Simulation summary

formula	space group	theory	calculated band gap Eg [eV]
CuHg2GaTe4	I-4	DFT-HSE06	0.6